{"compound": "ordered PtSi0.5Ge1.5", "space_group": "P3m1", "method": "r2SCAN meta-GGA", "density [g/cm³]": 8.225, "mean distance to the nearest neighbour [Å]": 2.385, "lattice constant a [Å]": 3.878, "lattice constant c [Å]": 9.860, "mean distance from the Pt site to its 4 nearest neighbours [Å]": 2.408}
{"compound": "Li2TlGaTe4", "space_group": "I-4", "method": "DFT (PBEsol)", "remark": "without LO-TO splitting", "top optical phonon [cm⁻¹]": 343}
{"compound": "PbZnSeTe", "space_group": "Cc", "method": "DFT-LDA", "remark": "doubtful: it includes the strain energy of another functional's geometry", "energy of formation [eV per atom]": -0.36}
{"compound": "Ca5Mg", "space_group": "P-6m2", "method": "r2SCAN meta-GGA", "density of states within about 0.2 eV of the Fermi level [states/eV per atom]": 1.131, "Drude plasma energy (mean over directions) [eV]": 3.741, "Drude plasma energy (in the basal plane) [eV]": 3.458, "Drude plasma energy (along c) [eV]": 4.252, "resistivity times mean free path, ρλ (mean over directions) [10⁻¹⁶ Ω m²]": 16.40, "resistivity times mean free path, ρλ (in the basal plane) [10⁻¹⁶ Ω m²]": 17.81}
{"compound": "VTaP2", "space_group": "P-3m1", "method": "DFT (PBEsol)", "volume [Å³ per atom]": 14.2}
{"compound": "Lu2SSe2", "space_group": "Immm", "method": "DFT-LDA", "volume [Å³ per atom]": 24.1}
{"compound": "TiGeSi", "space_group": "C2/m", "method": "DFT (PBEsol)", "volume [Å³ per atom]": 14.7}
{"compound": "Ti3Te", "space_group": "Pm-3n", "method": "PET-OMAD-S (machine-learned potential)", "lowest optical phonon at the zone centre (negative if imaginary) [cm⁻¹]": 98.13}
{"compound": "Zr3STe5", "space_group": "P3m1", "method": "r2SCAN+rVV10", "bulk modulus [GPa]": 28}
{"compound": "Sr3Ga2As4", "space_group": "C2/c", "method": "DFT (PBEsol)", "highest zone-centre vibration of the computed cell [cm⁻¹]": 237.6}
{"compound": "HfZr2N3", "space_group": "P-6m2", "method": "HSE12s", "volume [Å³ per atom]": 11.7}
{"compound": "Gd3RbTl2S6", "space_group": "C2/m", "method": "DFT-LDA", "net moment [μB per atom]": 1.75}